ωB97X-D3(BJ) gives the gas-phase reaction MoO2(acac)2 + SiH(NH2)3 → MoH(O)(OSi(NH2)3)(acac)2 (second reactant: a molecular model of a hydride on nitride; surface modeled: silicon nitride; acac: acetylacetonate) a Hirshfeld charge of Mo in the first reactant of 0.93 e, a length of the reacting Si–H bond in the second reactant of 1.49 Å, a Mayer bond order of the reacting Si-H bond in the second reactant of 0.95 and a Hirshfeld (stockholder) charge of silicon in the second reactant of 0.42 e.